Computed values

6H-BaFeO3 (P63/mmc), neutral O vacancy (site 1 of 2), 30-atom cell, from the pure elements by r2SCAN+rVV10 -> formation energy 2.16 eV